Simulation summary

Zr-Mn-In compound Zr5Mn4In in P4/mmm by r2SCAN meta-GGA => In 5p orbital occupancy per atom 2.3, centre of gravity of the occupied In 5p states with respect to the Fermi energy -2.74 eV
Sr-Ni-Ga compound Sr6NiGa in Amm2 by r2SCAN meta-GGA => Ni 3d orbital occupancy per atom 9.1, centre of gravity of the occupied Ni 3d states with respect to the Fermi energy -1.61 eV, Ga 4s orbital occupancy per atom 1.7, centre of gravity of the occupied Ga 4s states with respect to the Fermi energy -6.12 eV, Ga 4p orbital occupancy per atom 3.2, centre of gravity of the occupied Ga 4p states with respect to the Fermi energy -1.83 eV
Sc-Rh-In-Ga compound ScRhIn4Ga in P4/mmm by r2SCAN meta-GGA => In 5p orbital occupancy per atom 2.0, centre of gravity of the occupied In 5p states with respect to the Fermi energy -3.66 eV, Ga 4s orbital occupancy per atom 1.1, centre of gravity of the occupied Ga 4s states with respect to the Fermi energy -6.35 eV, Ga 4p orbital occupancy per atom 2.2, centre of gravity of the occupied Ga 4p states with respect to the Fermi energy -3.38 eV
lanthanum gallium aluminum silicide (La2GaAl2Si) in P-6m2 by r2SCAN meta-GGA => Ga 4p orbital occupancy per atom 2.4, centre of gravity of the occupied Ga 4p states with respect to the Fermi energy -2.08 eV, Al 3p orbital occupancy per atom 2.1, centre of gravity of the occupied Al 3p states with respect to the Fermi energy -2.71 eV, Si 3p orbital occupancy per atom 3.0, centre of gravity of the occupied Si 3p states with respect to the Fermi energy -2.87 eV
Sr-Ca-Ir compound Sr3CaIr8 in R3m by r2SCAN meta-GGA => Ir 5d orbital occupancy per atom 8.1, centre of gravity of the occupied Ir 5d states with respect to the Fermi energy -2.50 eV
ethylene glycol (C2H6O2) by r²SCAN+rVV10 => C 2p orbital occupancy per atom 2.7, carbon 2p band centre (filled states only, valence band top at zero) -4.70 eV, H 1s orbital occupancy per atom 0.6, hydrogen 1s band centre (filled states only, valence band top at zero) -4.85 eV, O 2p orbital occupancy per atom 4.7, oxygen 2p band centre (filled states only, valence band top at zero) -3.26 eV
lutetium cobalt boride (Lu2CoB6) in Pbam by r2SCAN meta-GGA => B 2p orbital occupancy per atom 2.5, centre of gravity of the occupied B 2p states with respect to the Fermi energy -4.38 eV
Y-Ag-Ga compound YAgGa in P-6m2 by r2SCAN meta-GGA => Ga 4p orbital occupancy per atom 2.6, centre of gravity of the occupied Ga 4p states with respect to the Fermi energy -2.17 eV
AgSb5O13 in Cmcm by r2SCAN meta-GGA => O 2p orbital occupancy per atom 5.0, oxygen 2p band centre (filled states only, valence band top at zero) -3.27 eV
Ba6Bi2SbAs in P21/c by r²SCAN+rVV10 => As 4p orbital occupancy per atom 5.0, arsenic 4p band centre (filled states only, valence band top at zero) -0.80 eV
Ba-Pt-Ag-Zn compound Ba2Pt4AgZn3 in P-4m2 by r2SCAN meta-GGA => Zn 3d orbital occupancy per atom 10, centre of gravity of the occupied Zn 3d states with respect to the Fermi energy -7.07 eV
magnesium iron tungsten oxide (Mg2FeWO6) in P1 by r²SCAN+U => Fe 3d orbital occupancy per atom 6.2, iron 3d band centre (filled states only, valence band top at zero) -3.40 eV, W 5d orbital occupancy per atom 3.0, tungsten 5d band centre (filled states only, valence band top at zero) -6.17 eV, O 2p orbital occupancy per atom 5.1, oxygen 2p band centre (filled states only, valence band top at zero) -4.19 eV
barium bismuth oxide (Ba8Bi10O27) in R-3 by r2SCAN meta-GGA => Ba 5p orbital occupancy per atom 5.9, centre of gravity of the occupied Ba 5p states with respect to the Fermi energy -12.58 eV, Bi 6s orbital occupancy per atom 1.5, centre of gravity of the occupied Bi 6s states with respect to the Fermi energy -9.32 eV, Bi 6p orbital occupancy per atom 1.2, centre of gravity of the occupied Bi 6p states with respect to the Fermi energy -5.01 eV
TlCrP2S7 in C2 by r2SCAN meta-GGA => S 3p orbital occupancy per atom 4.5, sulfur 3p band centre (filled states only, valence band top at zero) -2.56 eV
Ba-Zn-Ga compound Ba3ZnGa in Cmcm by r²SCAN+rVV10 => Ga 4p orbital occupancy per atom 3.3, centre of gravity of the occupied Ga 4p states with respect to the Fermi energy -0.85 eV
calcium chromium hydride (CaCrH5) in Pnma by r2SCAN meta-GGA => Cr 3d orbital occupancy per atom 5.0, chromium 3d band centre (filled states only, valence band top at zero) -3.11 eV, H 1s orbital occupancy per atom 1.4, hydrogen 1s band centre (filled states only, valence band top at zero) -4.86 eV
Ag2MnGeTe4 in Pmn21 by r²SCAN+rVV10 => Ge 4p orbital occupancy per atom 2.4, Te 5s orbital occupancy per atom 1.8, tellurium 5s band centre (filled states only, valence band top at zero) -11.38 eV, Te 5p orbital occupancy per atom 4.6, tellurium 5p band centre (filled states only, valence band top at zero) -2.80 eV
HfNbZn4 in F-43m by r2SCAN meta-GGA => Hf 5d orbital occupancy per atom 3.6, centre of gravity of the occupied Hf 5d states with respect to the Fermi energy -1.87 eV, Nb 4d orbital occupancy per atom 4.8, centre of gravity of the occupied Nb 4d states with respect to the Fermi energy -1.62 eV, Zn 3d orbital occupancy per atom 9.9, centre of gravity of the occupied Zn 3d states with respect to the Fermi energy -7.46 eV
VIrGe in P-6m2 by r2SCAN meta-GGA => V 3d orbital occupancy per atom 3.9, centre of gravity of the occupied V 3d states with respect to the Fermi energy -1.81 eV, Ir 5d orbital occupancy per atom 8.0, centre of gravity of the occupied Ir 5d states with respect to the Fermi energy -3.44 eV, Ge 4s orbital occupancy per atom 1.4, centre of gravity of the occupied Ge 4s states with respect to the Fermi energy -9.76 eV
C2H6MnO6P2 in P-1 by r²SCAN+rVV10 => Mn 3d orbital occupancy per atom 5.2, manganese 3d band centre (filled states only, valence band top at zero) -1.67 eV, H 1s orbital occupancy per atom 0.5, hydrogen 1s band centre (filled states only, valence band top at zero) -6.74 eV, C 2p orbital occupancy per atom 3.2, carbon 2p band centre (filled states only, valence band top at zero) -5.86 eV
CaPa(PO4)2 in P-1 by r2SCAN meta-GGA => Pa 6d orbital occupancy per atom 1.4, protactinium 6d band centre (filled states only, valence band top at zero) -6.90 eV, Pa 5f orbital occupancy per atom 1.6, protactinium 5f band centre (filled states only, valence band top at zero) -1.94 eV, P 3p orbital occupancy per atom 1.0, phosphorus 3p band centre (filled states only, valence band top at zero) -8.00 eV
V-Ru-Ga compound V6RuGa in Pm-3 by r2SCAN meta-GGA => V 3d orbital occupancy per atom 4.0, centre of gravity of the occupied V 3d states with respect to the Fermi energy -1.69 eV, Ru 4d orbital occupancy per atom 7.3, centre of gravity of the occupied Ru 4d states with respect to the Fermi energy -3.15 eV, Ga 4s orbital occupancy per atom 1.2, centre of gravity of the occupied Ga 4s states with respect to the Fermi energy -7.50 eV
Nb4InB2As in P-6m2 by r2SCAN meta-GGA => B 2p orbital occupancy per atom 2.4, centre of gravity of the occupied B 2p states with respect to the Fermi energy -2.92 eV, As 4s orbital occupancy per atom 1.5, centre of gravity of the occupied As 4s states with respect to the Fermi energy -11.70 eV, As 4p orbital occupancy per atom 3.5, centre of gravity of the occupied As 4p states with respect to the Fermi energy -3.73 eV
C10H10N2S6Zn in C2/c by r²SCAN+rVV10 => N 2p orbital occupancy per atom 3.7, nitrogen 2p band centre (filled states only, valence band top at zero) -5.41 eV, H 1s orbital occupancy per atom 0.7, hydrogen 1s band centre (filled states only, valence band top at zero) -6.62 eV, Zn 3d orbital occupancy per atom 10, zinc 3d band centre (filled states only, valence band top at zero) -5.78 eV
Sr-Pt-Bi compound Sr3Pt2Bi3 in Cmcm by r²SCAN+rVV10 => Pt 5d orbital occupancy per atom 9.3, centre of gravity of the occupied Pt 5d states with respect to the Fermi energy -2.89 eV, Bi 6s orbital occupancy per atom 1.8, centre of gravity of the occupied Bi 6s states with respect to the Fermi energy -11.17 eV, Bi 6p orbital occupancy per atom 4.0, centre of gravity of the occupied Bi 6p states with respect to the Fermi energy -2.74 eV
Sr2Ge2Si in C2/m by r2SCAN meta-GGA => Ge 4s orbital occupancy per atom 1.5, centre of gravity of the occupied Ge 4s states with respect to the Fermi energy -8.44 eV, Ge 4p orbital occupancy per atom 3.3, centre of gravity of the occupied Ge 4p states with respect to the Fermi energy -2.54 eV, Si 3p orbital occupancy per atom 3.2, centre of gravity of the occupied Si 3p states with respect to the Fermi energy -2.92 eV
VRh in Cmmm by r2SCAN meta-GGA => V 3d orbital occupancy per atom 3.8, centre of gravity of the occupied V 3d states with respect to the Fermi energy -2.07 eV, Rh 4d orbital occupancy per atom 8.2, centre of gravity of the occupied Rh 4d states with respect to the Fermi energy -3.41 eV
SrMg4Ga4 in P42/nmc by r2SCAN meta-GGA => Ga 4s orbital occupancy per atom 1.5, centre of gravity of the occupied Ga 4s states with respect to the Fermi energy -6.28 eV, Ga 4p orbital occupancy per atom 3.1, centre of gravity of the occupied Ga 4p states with respect to the Fermi energy -2.28 eV
lanthanum cobalt fluoride (La2CoF8) in C2/m by r²SCAN+U => La 5d orbital occupancy per atom 0.9, lanthanum 5d band centre (filled states only, valence band top at zero) -4.56 eV, La 4f orbital occupancy per atom 0.2, lanthanum 4f band centre (filled states only, valence band top at zero) -3.83 eV, Co 3d orbital occupancy per atom 7.1, cobalt 3d band centre (filled states only, valence band top at zero) -2.16 eV
strontium calcium boride (SrCaB12) in Fm-3m by r2SCAN meta-GGA => B 2p orbital occupancy per atom 2.5, centre of gravity of the occupied B 2p states with respect to the Fermi energy -4.47 eV
Ag5Se2F2 in C2/m by r2SCAN meta-GGA => Ag 4d orbital occupancy per atom 9.8, centre of gravity of the occupied Ag 4d states with respect to the Fermi energy -3.57 eV, Se 4p orbital occupancy per atom 4.7, centre of gravity of the occupied Se 4p states with respect to the Fermi energy -3.21 eV, F 2p orbital occupancy per atom 5.7, centre of gravity of the occupied F 2p states with respect to the Fermi energy -4.33 eV
Mg-Ni-Ga compound Mg3Ni4Ga in I4/mmm by r2SCAN meta-GGA => Ni 3d orbital occupancy per atom 9.0, centre of gravity of the occupied Ni 3d states with respect to the Fermi energy -1.95 eV, Ga 4s orbital occupancy per atom 1.4, centre of gravity of the occupied Ga 4s states with respect to the Fermi energy -7.34 eV, Ga 4p orbital occupancy per atom 3.1, centre of gravity of the occupied Ga 4p states with respect to the Fermi energy -3.71 eV